Computed values

4H-carborundum, N_i–N_i pair, 4H polytype, charge -1, spin 1/2, about C1 symmetry, nucleus: C with 2 N at 1.38 to 1.40 Å and 2 Si at 1.84 to 1.86 Å, 1.38 Å from the atom with the most spin / PBEsol on HSE06 geometries (remark: this charge is never the stable one) / carbon-13 contact hyperfine coupling -10.2 MHz / axial component b of the carbon-13 hyperfine tensor (A∥ = a + 2b) 8.63 MHz / local spin population from Voronoi analysis 0.076 electrons
Ta(NtBu)(NEt2)3 adsorbed on hydroxylated monoclinic HfO2(-111), with 2.3 terminal OH and 2.3 bridging OH per nm², molecularly adsorbed at 0.57 per nm² / r2SCAN+rVV10 (remark: at best metastable, as a reacted form is lower in r2SCAN+rVV10) / length of the shortest adsorbate-to-surface H-Hf bond 2.61 Å / minimum H-bond length, surface O-H···N (H···acceptor distance) 2.26 Å / largest Δr(Ta–N) upon adsorption 0.018 Å
amorphous 10:1:1 indium-gallium-zinc oxide, In atom (with a share of the trapped electrons; neighbours O at 2.13, 2.15, 2.18 and 2.59 Å; nearest metal In at 2.91 Å; 4.44 Å from the defect) at interstitial H (charge -1; as a hydroxyl; nearest metals Ga at 2.4 Å, In at 2.4 Å, Zn at 2.6 Å, In at 2.8 Å and In at 3.1 Å) / HSE06 on r2SCAN geometries (remark: such values missed their lab check, which had only other elements; a learned potential made the glass; metals trap two of the electrons, and in HSE06 such forms are almost never as stable as charge +1; includes a lasting rearrangement of the glass) / QCC C_Q for In-115 -266 MHz / asymmetry parameter η of the electric field gradient tensor 0.35
amorphous 1:1:4 indium-gallium-zinc oxide, O atom (bonded to 1 In, 2 Ga and 1 Zn; 3.71 Å from the defect) at interstitial H (charge +1; as a hydroxyl; nearest metals Zn at 2.3 Å, Ga at 2.5 Å, Zn at 2.5 Å, In at 2.6 Å and Zn at 2.9 Å) / LAK on r2SCAN geometries (remark: such values missed their lab check; a learned potential made the glass; includes a lasting rearrangement of the glass) / ¹⁷O quadrupolar coupling constant C_Q 1.37 MHz
inward diffusion of H at the Al-terminated γ-TiAl(110) surface, indices of the four-atom cell, 1.5 H atoms/nm², from its most stable site on the surface to that up to 2.15 Å deep, no tunneling / RPBE + harmonic transition-state theory on rescaled rev-vdW-DF2 geometries and vibrations (remark: not checked against measurements) / decimal logarithm of the rate constant k in reciprocal seconds at 200 °C 2.7 / decimal logarithm of the rate constant k in reciprocal seconds at 300 °C 4.5 / decimal logarithm of the rate constant k in reciprocal seconds at 400 °C 5.8
single Ca atom on free-standing monolayer 1H-WS2 with a V_WS3 vacancy complex (one W and three neighbouring S, cut from the upper face), transition state for permeation through the layer / r2SCAN+rVV10 / z (mid-plane of the sheet = 0) -0.40 Å / Q_B(Ca) 1.37 e / Ca magnetic moment (Hirshfeld) 0.00 μ_B / M_tot 0 μ_B / minimum Ca–S distance 2.56 Å / minimum Ca–W distance 3.22 Å
NiHfGe (space group Pnma, No. 62), r2SCAN cell and atomic positions, with c > a > b / PBEsol / ballistic-limit conductance per cross-sectional area, current crossing the (111) plane 0.0797 ×10¹⁵ S/m²
a-InGaZnO4 model prepared by cooling at 270 K/ps, O atom (bonded to 1 In, 2 Ga and 1 Zn at 1.90 to 2.47 Å), pristine, quenched model 1 / r2SCAN (remark: such values missed their lab check; a learned potential made the glass) / ¹⁷O quadrupolar coupling constant C_Q 2.63 MHz / asymmetry parameter η of the electric field gradient tensor 0.45